DFT results

According to r²SCAN ΔSCF on r²SCAN+rVV10 geometries, a surface Cu atom (bonded to 9 Cu, and to Si of the adsorbate; level with the adsorbate-free surface's top heavy atom; Cu-Cu 2.47 to 2.57 Å, Cu-adsorbate Si 2.27 Å) beside reacted SiHCl3 (split into Cl2HSi (on Cu) and Cl (on Cu)) on Cu(111) (clean surface) (adsorbed at an areal density of 1.14/nm²) (remark: its lab check passed, but had no case like this; other products may be lower) has a core-level Cu 2p3/2 binding energy (from the Fermi level, calibrated to one measured line) of 933.11 eV, a core-level Cu 2p3/2 binding-energy shift (relative to the substrate's own line) of 0.31 eV, an initial-state part of the Cu 2p3/2 shift (relative to the substrate's own line) of 0.44 eV and a final-state (screening) part of the Cu 2p3/2 shift (relative to the substrate's own line) of -0.13 eV.